HfZrO4 in C2 by GGA-PBE (remark: doubtful: it includes the strain energy of another functional's geometry) → E_f -3.5 eV atom⁻¹
potassium copper vanadium nitride (KCuVN₂) in P4̄m2, (001) plane strained biaxially by -0.5% by GGA-PBEsol → strain along the (001) plane normal 0.232 %